Relaxed structures from a DFT study of As at the Σ5 (310)[001] symmetric tilt grain boundary in fcc Cu

They can include metastable forms and reference structures, such as a clean host or a free molecule. Learned potentials proposed many of the starting structures, and made any amorphous part.

A periodic cell (AsCu159), relaxed in r2SCAN with the first 24 atoms held:
160
Lattice="7.1513 5.6536 0 -7.1513 5.6536 0 0 0 23.2678" pbc="T T T"
Cu 0.894 0.896 0
Cu -4.469 4.713 0
Cu -0.894 4.713 0
Cu 2.682 4.714 0
Cu -2.682 6.549 0
Cu 0.894 6.549 0
Cu 4.47 6.549 0
Cu -0.894 10.367 0
Cu -2.681 3.13 1.147
Cu 0.894 3.131 1.147
Cu -2.682 8.784 1.147
Cu 0.894 8.784 1.147
Cu -0.894 1.404 1.563
Cu -4.469 7.059 1.563
Cu -0.894 7.058 1.563
Cu 2.682 7.058 1.563
Cu -0.894 1.404 21.704
Cu -4.469 7.059 21.704
Cu -0.894 7.058 21.704
Cu 2.682 7.058 21.704
Cu -2.681 3.13 22.12
Cu 0.894 3.131 22.12
Cu -2.682 8.784 22.12
Cu 0.894 8.784 22.12
Cu -6.256 5.357 2.096
Cu -2.68 5.357 2.097
Cu 0.894 5.357 2.098
Cu 4.468 5.357 2.095
Cu -4.466 3.696 2.7
Cu -0.893 3.695 2.703
Cu 2.682 3.696 2.702
Cu -0.892 9.351 2.697
Cu 0.894 1.954 3.286
Cu -2.68 7.61 3.286
Cu 0.895 7.609 3.286
Cu 4.47 7.608 3.286
Cu -4.467 5.933 3.823
Cu -0.892 5.933 3.826
Cu 2.683 5.932 3.822
Cu 6.259 5.931 3.826
Cu -2.679 4.239 4.386
Cu 0.893 4.237 4.385
Cu 4.471 4.242 4.379
Cu 0.898 9.895 4.38
Cu -0.893 2.537 4.966
Cu 2.685 2.542 4.964
Cu -0.891 8.201 4.959
Cu 2.685 8.195 4.963
Cu 0.9 0.842 5.53
Cu -2.681 6.495 5.529
Cu 0.898 6.494 5.527
Cu 4.466 6.496 5.529
Cu -4.464 4.805 6.081
Cu -0.891 4.8 6.084
Cu 2.683 4.806 6.079
Cu -0.89 10.464 6.083
Cu -2.68 8.764 6.646
Cu 0.899 8.764 6.646
Cu -2.681 3.104 6.651
Cu 0.9 3.105 6.651
Cu -0.889 1.41 7.23
Cu -4.459 7.061 7.235
Cu -0.89 7.055 7.204
Cu 2.678 7.064 7.235
Cu -6.248 5.376 7.788
Cu -2.681 5.363 7.79
Cu 0.901 5.365 7.789
Cu 4.467 5.379 7.787
Cu -4.468 3.694 8.336
Cu -0.887 3.686 8.337
Cu 2.687 3.694 8.336
Cu -0.89 9.369 8.312
Cu 0.902 1.956 8.917
Cu -2.691 7.602 8.916
Cu 0.911 7.605 8.915
Cu 4.47 7.613 8.916
Cu -4.468 5.944 9.534
Cu -0.887 5.908 9.503
Cu 2.687 5.947 9.537
Cu 6.261 5.974 9.515
Cu 0.902 4.248 10.068
Cu -2.682 4.252 10.069
Cu 4.465 4.275 10.055
Cu 0.906 9.929 10.058
Cu -0.892 2.523 10.489
Cu 2.666 2.518 10.492
As -0.89 8.154 10.486
Cu 2.707 8.177 10.493
Cu 0.91 0.949 11.637
Cu -0.89 4.733 11.642
Cu 2.699 4.742 11.64
Cu -4.476 4.75 11.641
Cu 4.454 6.604 11.643
Cu -0.892 10.471 11.648
Cu -2.735 6.539 11.741
Cu 0.959 6.531 11.73
Cu -0.893 2.508 12.79
Cu 2.692 2.529 12.796
Cu -0.89 8.197 12.787
Cu 2.683 8.188 12.797
Cu -2.677 4.247 13.208
Cu 0.899 4.244 13.206
Cu 4.472 4.27 13.228
Cu 0.901 9.929 13.227
Cu -0.891 5.947 13.749
Cu -4.456 5.954 13.746
Cu 2.677 5.955 13.741
Cu 6.26 5.951 13.765
Cu 0.899 1.959 14.351
Cu -2.672 7.615 14.354
Cu 0.895 7.617 14.353
Cu 4.472 7.613 14.353
Cu -4.467 3.701 14.941
Cu -0.89 3.694 14.933
Cu 2.684 3.701 14.939
Cu -0.891 9.351 14.935
Cu -6.249 5.38 15.48
Cu -2.676 5.373 15.476
Cu 0.895 5.374 15.475
Cu 4.467 5.38 15.479
Cu -0.89 1.413 16.041
Cu -4.464 7.067 16.037
Cu -0.89 7.067 16.039
Cu 2.682 7.066 16.037
Cu -2.679 3.112 16.616
Cu 0.898 3.111 16.616
Cu -2.68 8.766 16.617
Cu 0.896 8.766 16.618
Cu -4.467 4.812 17.187
Cu -0.891 4.81 17.181
Cu 2.683 4.811 17.185
Cu -0.892 10.464 17.18
Cu 0.898 0.845 17.739
Cu -2.679 6.498 17.734
Cu 0.896 6.498 17.734
Cu 4.472 6.497 17.738
Cu -0.892 2.545 18.3
Cu 2.683 2.544 18.303
Cu -0.892 8.198 18.302
Cu 2.683 8.197 18.302
Cu -2.68 4.244 18.882
Cu 0.894 4.243 18.882
Cu 4.471 4.242 18.883
Cu 0.895 9.897 18.884
Cu -4.467 5.934 19.445
Cu -0.892 5.934 19.444
Cu 2.681 5.934 19.444
Cu 6.259 5.934 19.443
Cu 0.895 1.958 19.981
Cu -2.68 7.61 19.98
Cu 0.894 7.611 19.979
Cu 4.471 7.611 19.98
Cu -4.469 3.697 20.566
Cu -0.894 3.695 20.565
Cu 2.681 3.697 20.566
Cu -0.894 9.351 20.567
Cu -6.255 5.359 21.169
Cu -2.679 5.357 21.171
Cu 0.893 5.358 21.171
Cu 4.471 5.358 21.17

A periodic cell (AsCu159), relaxed in r2SCAN with the first 24 atoms held:
160
Lattice="7.1513 5.6536 0 -7.1513 5.6536 0 0 0 23.2678" pbc="T T T"
Cu 0.894 0.896 0
Cu -4.469 4.713 0
Cu -0.894 4.713 0
Cu 2.682 4.714 0
Cu -2.682 6.549 0
Cu 0.894 6.549 0
Cu 4.47 6.549 0
Cu -0.894 10.367 0
Cu -2.681 3.13 1.147
Cu 0.894 3.131 1.147
Cu -2.682 8.784 1.147
Cu 0.894 8.784 1.147
Cu -0.894 1.404 1.563
Cu -4.469 7.059 1.563
Cu -0.894 7.058 1.563
Cu 2.682 7.058 1.563
Cu -0.894 1.404 21.704
Cu -4.469 7.059 21.704
Cu -0.894 7.058 21.704
Cu 2.682 7.058 21.704
Cu -2.681 3.13 22.12
Cu 0.894 3.131 22.12
Cu -2.682 8.784 22.12
Cu 0.894 8.784 22.12
Cu -6.256 5.358 2.095
Cu -2.681 5.356 2.095
Cu 0.894 5.357 2.097
Cu 4.47 5.358 2.095
Cu -4.469 3.696 2.7
Cu -0.892 3.694 2.702
Cu 2.683 3.696 2.703
Cu -0.892 9.351 2.701
Cu 0.894 1.956 3.286
Cu -2.68 7.609 3.286
Cu 0.894 7.608 3.287
Cu 4.471 7.61 3.286
Cu -4.465 5.933 3.82
Cu -0.893 5.932 3.823
Cu 2.683 5.933 3.824
Cu 6.26 5.933 3.82
Cu -2.68 4.24 4.383
Cu 0.894 4.239 4.385
Cu 4.472 4.242 4.383
Cu 0.896 9.896 4.383
Cu -0.891 2.542 4.971
Cu 2.685 2.542 4.965
Cu -0.891 8.196 4.965
Cu 2.685 8.196 4.962
Cu 0.897 0.842 5.525
Cu -2.681 6.494 5.531
Cu 0.894 6.493 5.531
Cu 4.473 6.496 5.525
Cu -4.465 4.809 6.08
Cu -0.892 4.806 6.082
Cu 2.686 4.808 6.081
Cu -0.89 10.465 6.08
Cu -2.68 8.761 6.646
Cu 0.899 8.762 6.643
Cu -2.683 3.109 6.651
Cu 0.902 3.108 6.654
Cu -0.889 1.41 7.23
Cu -4.468 7.062 7.228
Cu -0.891 7.059 7.226
Cu 2.688 7.064 7.224
Cu -6.253 5.374 7.786
Cu -2.681 5.369 7.79
Cu 0.902 5.369 7.789
Cu 4.472 5.373 7.786
Cu -4.469 3.698 8.333
Cu -0.888 3.699 8.325
Cu 2.691 3.695 8.334
Cu -0.89 9.337 8.312
Cu 0.895 1.957 8.921
Cu -2.681 7.602 8.911
Cu 0.903 7.604 8.905
Cu 4.476 7.614 8.918
Cu -0.886 5.942 9.511
Cu -4.469 5.951 9.521
Cu 2.688 5.952 9.521
Cu 6.261 5.965 9.504
Cu 4.457 4.237 10.046
Cu 0.916 9.893 10.044
Cu -2.678 4.258 10.056
Cu 0.9 4.255 10.054
Cu 2.683 2.525 10.482
Cu -0.89 2.562 10.481
Cu -0.887 8.139 10.475
Cu 2.687 8.179 10.481
Cu 0.941 1.015 11.639
Cu -4.449 4.769 11.632
Cu -0.889 4.79 11.632
Cu 2.669 4.767 11.63
Cu -2.692 6.599 11.626
Cu 0.912 6.597 11.629
Cu 4.429 6.662 11.635
As -0.887 10.424 11.632
Cu 2.689 2.526 12.784
Cu -0.889 2.565 12.789
Cu -0.891 8.137 12.791
Cu 2.689 8.182 12.783
Cu 4.458 4.241 13.218
Cu -2.678 4.26 13.21
Cu 0.901 4.256 13.208
Cu 0.916 9.896 13.221
Cu -4.467 5.952 13.746
Cu 2.69 5.951 13.741
Cu -0.889 5.939 13.755
Cu 6.262 5.968 13.759
Cu 0.899 1.96 14.345
Cu 4.477 7.615 14.347
Cu -2.68 7.604 14.36
Cu 0.905 7.604 14.354
Cu -4.47 3.698 14.932
Cu -0.889 3.7 14.943
Cu 2.691 3.696 14.932
Cu -0.891 9.34 14.954
Cu -6.254 5.375 15.479
Cu -2.681 5.37 15.478
Cu 0.904 5.371 15.475
Cu 4.474 5.375 15.478
Cu -0.89 1.411 16.035
Cu -4.468 7.064 16.041
Cu -0.888 7.061 16.038
Cu 2.688 7.063 16.037
Cu -2.683 3.11 16.613
Cu 0.903 3.11 16.613
Cu -2.681 8.764 16.621
Cu 0.899 8.764 16.62
Cu -4.468 4.809 17.186
Cu -0.89 4.81 17.185
Cu 2.684 4.81 17.187
Cu -0.892 10.465 17.187
Cu 0.896 0.843 17.74
Cu -2.678 6.498 17.734
Cu 0.898 6.497 17.735
Cu 4.473 6.496 17.738
Cu -0.891 2.542 18.294
Cu 2.682 2.543 18.304
Cu -0.891 8.198 18.302
Cu 2.684 8.195 18.3
Cu -2.678 4.243 18.881
Cu 0.895 4.242 18.883
Cu 4.47 4.242 18.884
Cu 0.896 9.894 18.884
Cu -4.466 5.934 19.445
Cu -0.892 5.934 19.443
Cu 2.682 5.933 19.445
Cu 6.259 5.933 19.446
Cu 0.895 1.958 19.98
Cu -2.68 7.61 19.981
Cu 0.895 7.609 19.98
Cu 4.472 7.611 19.979
Cu -4.469 3.697 20.565
Cu -0.893 3.695 20.564
Cu 2.681 3.697 20.566
Cu -0.893 9.351 20.568
Cu -6.255 5.359 21.17
Cu -2.679 5.357 21.171
Cu 0.893 5.358 21.171
Cu 4.469 5.358 21.171

A periodic cell (AsCu159), relaxed in r2SCAN with the first 24 atoms held:
160
Lattice="7.1513 5.6536 0 -7.1513 5.6536 0 0 0 23.2678" pbc="T T T"
Cu 0.894 0.896 0
Cu -4.469 4.713 0
Cu -0.894 4.713 0
Cu 2.682 4.714 0
Cu -2.682 6.549 0
Cu 0.894 6.549 0
Cu 4.47 6.549 0
Cu -0.894 10.367 0
Cu -2.681 3.13 1.147
Cu 0.894 3.131 1.147
Cu -2.682 8.784 1.147
Cu 0.894 8.784 1.147
Cu -0.894 1.404 1.563
Cu -4.469 7.059 1.563
Cu -0.894 7.058 1.563
Cu 2.682 7.058 1.563
Cu -0.894 1.404 21.704
Cu -4.469 7.059 21.704
Cu -0.894 7.058 21.704
Cu 2.682 7.058 21.704
Cu -2.681 3.13 22.12
Cu 0.894 3.131 22.12
Cu -2.682 8.784 22.12
Cu 0.894 8.784 22.12
Cu -6.254 5.356 2.093
Cu -2.681 5.356 2.096
Cu 0.894 5.356 2.095
Cu 4.471 5.356 2.093
Cu -4.467 3.694 2.699
Cu -0.894 3.692 2.702
Cu 2.683 3.695 2.701
Cu -0.892 9.348 2.7
Cu 0.895 1.951 3.283
Cu -2.681 7.607 3.287
Cu 0.895 7.604 3.283
Cu 4.47 7.605 3.287
Cu -4.467 5.927 3.823
Cu -0.895 5.927 3.823
Cu 2.683 5.929 3.82
Cu 6.261 5.929 3.818
Cu -2.681 4.234 4.382
Cu 0.894 4.236 4.379
Cu 4.472 4.238 4.379
Cu 0.897 9.889 4.378
Cu -0.89 2.535 4.963
Cu 2.682 2.535 4.961
Cu -0.89 8.19 4.96
Cu 2.683 8.191 4.96
Cu 0.897 0.832 5.524
Cu -2.68 6.485 5.529
Cu 0.894 6.488 5.524
Cu 4.472 6.489 5.527
Cu -4.466 4.798 6.082
Cu -0.89 4.799 6.083
Cu 2.683 4.801 6.077
Cu -0.889 10.456 6.075
Cu -2.677 3.105 6.643
Cu 0.893 3.096 6.643
Cu -2.68 8.746 6.631
Cu 0.9 8.754 6.642
Cu -0.89 1.401 7.224
Cu -4.471 7.048 7.228
Cu -0.887 7.051 7.225
Cu 2.685 7.06 7.221
Cu -6.254 5.361 7.79
Cu -2.675 5.358 7.793
Cu 0.895 5.36 7.789
Cu 4.47 5.37 7.776
Cu -4.47 3.689 8.338
Cu -0.882 3.685 8.338
Cu 2.648 3.668 8.312
Cu -0.854 9.325 8.309
Cu 0.889 1.949 8.925
Cu -2.678 7.572 8.908
Cu 0.906 7.606 8.921
Cu 4.472 7.634 8.898
Cu -4.476 5.932 9.517
Cu -0.878 5.931 9.516
Cu 2.656 5.968 9.511
Cu 6.286 5.967 9.509
As 4.472 4.229 10.038
Cu 0.89 4.236 10.087
Cu -2.679 4.261 10.066
Cu 0.903 9.895 10.085
Cu -0.915 2.523 10.498
Cu 2.668 2.478 10.503
Cu -0.87 8.134 10.5
Cu 2.706 8.178 10.497
Cu 0.879 0.945 11.631
Cu -4.467 4.776 11.637
Cu -0.893 4.776 11.636
Cu 2.728 4.776 11.642
Cu 0.916 6.593 11.622
Cu -0.933 10.436 11.642
Cu -2.679 6.572 11.723
Cu 4.473 6.716 11.827
Cu 2.668 2.527 12.807
Cu -0.856 2.556 12.799
Cu -0.867 8.18 12.805
Cu 2.653 8.211 12.797
Cu -2.678 4.253 13.207
Cu 0.92 4.275 13.189
Cu 0.877 9.932 13.19
Cu 4.474 4.249 13.275
Cu -4.471 5.955 13.746
Cu -0.883 5.953 13.747
Cu 2.687 5.972 13.746
Cu 6.259 5.973 13.75
Cu -2.676 7.611 14.348
Cu 4.473 7.634 14.349
Cu 0.898 1.971 14.373
Cu 0.901 7.625 14.372
Cu -4.476 3.713 14.937
Cu -0.881 3.712 14.938
Cu 2.68 3.71 14.944
Cu -0.886 9.363 14.944
Cu -6.256 5.385 15.473
Cu -2.677 5.379 15.472
Cu 0.9 5.385 15.474
Cu 4.472 5.395 15.487
Cu -0.893 1.425 16.044
Cu -4.463 7.073 16.037
Cu -0.892 7.073 16.037
Cu 2.688 7.077 16.043
Cu -2.678 3.121 16.614
Cu 0.898 3.121 16.623
Cu -2.679 8.773 16.615
Cu 0.895 8.774 16.623
Cu -4.467 4.819 17.183
Cu -0.892 4.818 17.184
Cu 2.684 4.82 17.186
Cu -0.892 10.474 17.185
Cu 0.897 0.852 17.735
Cu -2.679 6.504 17.734
Cu 0.896 6.503 17.736
Cu 4.473 6.506 17.743
Cu -0.892 2.551 18.304
Cu 2.684 2.55 18.303
Cu -0.894 8.204 18.302
Cu 2.684 8.205 18.302
Cu -2.68 4.249 18.883
Cu 0.895 4.249 18.884
Cu 4.471 4.247 18.884
Cu 0.895 9.903 18.885
Cu -4.468 5.938 19.443
Cu -0.894 5.938 19.445
Cu 2.682 5.938 19.447
Cu 6.26 5.938 19.446
Cu 0.895 1.96 19.98
Cu -2.681 7.614 19.98
Cu 0.894 7.614 19.98
Cu 4.471 7.615 19.981
Cu -4.469 3.7 20.566
Cu -0.894 3.7 20.567
Cu 2.682 3.7 20.568
Cu -0.894 9.354 20.568
Cu -6.255 5.359 21.171
Cu -2.681 5.359 21.17
Cu 0.893 5.359 21.172
Cu 4.47 5.36 21.171

A periodic cell (AsCu159), relaxed in r2SCAN with the first 24 atoms held:
160
Lattice="7.1513 5.6536 0 -7.1513 5.6536 0 0 0 23.2678" pbc="T T T"
Cu 0.894 0.896 0
Cu -4.469 4.713 0
Cu -0.894 4.713 0
Cu 2.682 4.714 0
Cu -2.682 6.549 0
Cu 0.894 6.549 0
Cu 4.47 6.549 0
Cu -0.894 10.367 0
Cu -2.681 3.13 1.147
Cu 0.894 3.131 1.147
Cu -2.682 8.784 1.147
Cu 0.894 8.784 1.147
Cu -0.894 1.404 1.563
Cu -4.469 7.059 1.563
Cu -0.894 7.058 1.563
Cu 2.682 7.058 1.563
Cu -0.894 1.404 21.704
Cu -4.469 7.059 21.704
Cu -0.894 7.058 21.704
Cu 2.682 7.058 21.704
Cu -2.681 3.13 22.12
Cu 0.894 3.131 22.12
Cu -2.682 8.784 22.12
Cu 0.894 8.784 22.12
Cu -6.256 5.358 2.096
Cu -2.681 5.357 2.095
Cu 0.893 5.357 2.094
Cu 4.469 5.357 2.095
Cu -4.467 3.697 2.701
Cu -0.894 3.697 2.701
Cu 2.682 3.698 2.697
Cu -0.893 9.351 2.698
Cu 0.894 1.955 3.285
Cu -2.681 7.61 3.284
Cu 0.896 7.609 3.284
Cu 4.47 7.609 3.286
Cu -4.467 5.935 3.823
Cu -0.892 5.934 3.822
Cu 2.683 5.932 3.82
Cu 6.258 5.931 3.823
Cu -2.681 4.243 4.386
Cu 0.896 4.241 4.379
Cu 4.471 4.24 4.379
Cu 0.896 9.895 4.379
Cu -0.895 2.542 4.964
Cu 2.683 2.546 4.96
Cu -0.888 8.198 4.96
Cu 2.686 8.195 4.963
Cu 0.893 0.843 5.527
Cu -2.679 6.502 5.525
Cu 0.9 6.496 5.526
Cu 4.469 6.492 5.528
Cu -4.469 4.81 6.079
Cu -0.889 4.81 6.078
Cu 2.685 4.808 6.079
Cu -0.89 10.46 6.081
Cu -2.68 3.106 6.649
Cu 0.893 3.111 6.642
Cu -2.678 8.769 6.643
Cu 0.901 8.763 6.644
Cu -0.895 1.407 7.229
Cu -4.472 7.071 7.218
Cu -0.883 7.071 7.218
Cu 2.689 7.059 7.23
Cu -6.262 5.369 7.786
Cu -2.678 5.374 7.772
Cu 0.905 5.371 7.785
Cu 4.475 5.371 7.791
Cu -4.472 3.689 8.324
Cu -0.885 3.691 8.322
Cu 2.676 3.703 8.329
Cu -0.879 9.353 8.333
Cu 0.886 1.962 8.906
Cu -2.678 7.624 8.876
Cu 0.909 7.615 8.909
Cu 4.475 7.596 8.92
Cu -4.497 5.936 9.473
Cu -0.858 5.936 9.472
Cu 2.678 5.951 9.534
Cu 6.273 5.95 9.533
Cu -2.678 4.219 10.003
Cu 4.475 4.27 10.037
Cu 0.89 4.256 10.088
Cu 0.907 9.907 10.09
Cu -0.891 2.531 10.484
Cu 2.655 2.53 10.466
Cu -0.863 8.179 10.468
Cu 2.688 8.186 10.486
Cu 0.841 0.933 11.638
Cu 2.709 4.747 11.634
Cu -4.419 4.79 11.637
Cu -0.936 4.788 11.635
Cu 0.953 6.586 11.639
Cu 4.471 6.602 11.631
As -2.679 6.702 11.568
Cu -0.912 10.403 11.633
Cu -0.897 2.527 12.783
Cu 2.689 2.511 12.797
Cu -0.886 8.169 12.799
Cu 2.69 8.18 12.785
Cu 0.894 4.241 13.172
Cu 4.475 4.267 13.232
Cu 0.904 9.896 13.174
Cu -2.677 4.213 13.266
Cu 2.674 5.946 13.736
Cu 6.272 5.946 13.736
Cu -4.496 5.928 13.8
Cu -0.857 5.929 13.799
Cu 0.895 1.955 14.347
Cu 4.474 7.59 14.349
Cu -2.675 7.621 14.407
Cu 0.903 7.611 14.353
Cu -4.474 3.686 14.944
Cu -0.881 3.684 14.942
Cu 2.679 3.693 14.932
Cu -0.881 9.349 14.935
Cu -6.263 5.365 15.481
Cu -2.679 5.369 15.495
Cu 0.91 5.365 15.479
Cu 4.474 5.368 15.479
Cu -0.891 1.404 16.035
Cu -4.474 7.064 16.049
Cu 2.688 7.057 16.037
Cu -0.882 7.065 16.051
Cu -2.677 3.105 16.617
Cu 0.895 3.106 16.62
Cu -2.679 8.768 16.629
Cu 0.9 8.76 16.623
Cu -4.47 4.807 17.189
Cu -0.887 4.806 17.188
Cu 2.685 4.802 17.186
Cu -0.89 10.459 17.189
Cu 0.893 0.84 17.741
Cu -2.679 6.497 17.741
Cu 0.901 6.492 17.739
Cu 4.473 6.492 17.738
Cu -0.893 2.54 18.302
Cu 2.683 2.541 18.307
Cu -0.89 8.195 18.308
Cu 2.686 8.195 18.302
Cu -2.679 4.242 18.882
Cu 0.896 4.238 18.886
Cu 4.473 4.24 18.889
Cu 0.894 9.894 18.888
Cu -4.469 5.932 19.446
Cu -0.891 5.931 19.445
Cu 2.686 5.931 19.444
Cu 6.258 5.932 19.447
Cu 0.894 1.954 19.982
Cu -2.68 7.608 19.982
Cu 0.897 7.609 19.982
Cu 4.471 7.609 19.981
Cu -4.468 3.696 20.567
Cu -0.895 3.696 20.566
Cu 2.682 3.696 20.57
Cu -0.893 9.35 20.57
Cu -6.256 5.357 21.172
Cu -2.68 5.357 21.171
Cu 0.895 5.358 21.17
Cu 4.472 5.358 21.173

A periodic cell (AsCu159), relaxed in r2SCAN with the first 24 atoms held:
160
Lattice="7.1513 5.6536 0 -7.1513 5.6536 0 0 0 23.2678" pbc="T T T"
Cu 0.894 0.896 0
Cu -4.469 4.713 0
Cu -0.894 4.713 0
Cu 2.682 4.714 0
Cu -2.682 6.549 0
Cu 0.894 6.549 0
Cu 4.47 6.549 0
Cu -0.894 10.367 0
Cu -2.681 3.13 1.147
Cu 0.894 3.131 1.147
Cu -2.682 8.784 1.147
Cu 0.894 8.784 1.147
Cu -0.894 1.404 1.563
Cu -4.469 7.059 1.563
Cu -0.894 7.058 1.563
Cu 2.682 7.058 1.563
Cu -0.894 1.404 21.704
Cu -4.469 7.059 21.704
Cu -0.894 7.058 21.704
Cu 2.682 7.058 21.704
Cu -2.681 3.13 22.12
Cu 0.894 3.131 22.12
Cu -2.682 8.784 22.12
Cu 0.894 8.784 22.12
Cu -6.257 5.354 2.095
Cu -2.68 5.355 2.095
Cu 0.895 5.354 2.096
Cu 4.468 5.354 2.093
Cu -4.468 3.691 2.699
Cu -0.893 3.691 2.704
Cu 2.682 3.69 2.698
Cu -0.893 9.344 2.699
Cu 0.891 1.946 3.285
Cu -2.683 7.603 3.283
Cu 0.897 7.602 3.283
Cu 4.471 7.6 3.285
Cu -4.469 5.924 3.82
Cu -0.892 5.926 3.818
Cu 2.684 5.923 3.82
Cu 6.256 5.92 3.82
Cu -2.681 4.228 4.38
Cu 0.895 4.228 4.378
Cu 4.467 4.231 4.377
Cu 0.898 9.884 4.378
Cu -0.894 2.521 4.963
Cu 2.679 2.53 4.957
Cu -0.891 8.19 4.954
Cu 2.686 8.182 4.96
Cu 0.896 0.824 5.529
Cu -2.684 6.481 5.522
Cu 0.899 6.48 5.521
Cu 4.469 6.477 5.529
Cu -4.465 4.786 6.081
Cu -0.891 4.78 6.065
Cu 2.681 4.79 6.079
Cu -0.891 10.447 6.081
Cu -2.682 3.082 6.648
Cu 0.896 3.085 6.647
Cu -2.683 8.754 6.638
Cu 0.899 8.751 6.639
Cu -0.889 1.379 7.234
Cu -4.468 7.042 7.221
Cu 2.683 7.043 7.225
Cu -0.892 7.064 7.178
Cu -6.249 5.348 7.793
Cu -2.696 5.338 7.781
Cu 0.912 5.34 7.782
Cu 4.466 5.352 7.792
Cu -0.891 3.627 8.319
Cu -4.468 3.668 8.344
Cu 2.687 3.67 8.342
Cu -0.891 9.352 8.334
Cu 0.904 1.927 8.924
Cu -2.697 7.615 8.889
Cu 0.91 7.616 8.892
Cu 4.464 7.584 8.929
Cu -4.485 5.927 9.521
As -0.892 5.929 9.512
Cu 2.702 5.931 9.524
Cu 6.259 5.927 9.523
Cu -2.701 4.188 10.085
Cu 0.921 4.185 10.082
Cu 4.47 4.233 10.071
Cu 0.895 9.884 10.072
Cu -0.89 2.477 10.5
Cu 2.704 2.491 10.504
Cu 2.661 8.15 10.505
Cu -0.896 8.153 10.504
Cu -4.466 4.771 11.639
Cu -0.889 4.801 11.636
Cu 2.686 4.769 11.639
Cu -0.894 10.403 11.63
Cu 0.893 0.939 11.659
Cu 4.472 6.594 11.65
Cu -2.738 6.634 11.857
Cu 0.962 6.639 11.867
Cu -0.891 2.56 12.79
Cu 2.654 2.558 12.804
Cu -0.89 8.21 12.813
Cu 2.724 8.216 12.805
Cu -2.67 4.284 13.213
Cu 0.892 4.281 13.212
Cu 4.473 4.264 13.211
Cu 0.898 9.918 13.209
Cu -4.483 5.967 13.749
Cu 2.702 5.969 13.748
Cu 6.261 5.968 13.728
Cu -0.891 5.976 13.764
Cu 0.885 1.979 14.36
Cu -2.689 7.633 14.356
Cu 0.911 7.635 14.357
Cu 4.488 7.634 14.363
Cu -4.461 3.721 14.945
Cu -0.89 3.719 14.944
Cu 2.68 3.719 14.944
Cu -0.89 9.371 14.948
Cu -6.257 5.388 15.473
Cu -2.681 5.395 15.48
Cu 0.9 5.394 15.48
Cu 4.477 5.388 15.473
Cu -0.89 1.424 16.039
Cu -4.473 7.08 16.039
Cu -0.89 7.084 16.04
Cu 2.691 7.08 16.039
Cu -2.678 3.129 16.621
Cu 0.895 3.128 16.621
Cu -2.682 8.775 16.618
Cu 0.9 8.777 16.619
Cu -4.47 4.825 17.189
Cu -0.891 4.827 17.185
Cu 2.686 4.823 17.187
Cu -0.891 10.475 17.188
Cu 0.894 0.855 17.736
Cu -2.682 6.508 17.738
Cu 0.898 6.509 17.738
Cu 4.475 6.509 17.736
Cu -0.892 2.555 18.304
Cu 2.681 2.553 18.304
Cu -0.892 8.208 18.304
Cu 2.686 8.208 18.304
Cu -2.68 4.252 18.886
Cu 0.894 4.252 18.886
Cu 4.472 4.251 18.883
Cu 0.896 9.904 18.884
Cu -4.47 5.941 19.446
Cu -0.894 5.941 19.446
Cu 2.684 5.941 19.445
Cu 6.259 5.941 19.445
Cu 0.893 1.962 19.981
Cu -2.681 7.616 19.98
Cu 0.896 7.616 19.979
Cu 4.471 7.615 19.981
Cu -4.469 3.702 20.569
Cu -0.894 3.702 20.569
Cu 2.682 3.702 20.567
Cu -0.893 9.356 20.569
Cu -6.256 5.36 21.171
Cu -2.682 5.361 21.171
Cu 0.895 5.361 21.171
Cu 4.471 5.36 21.171
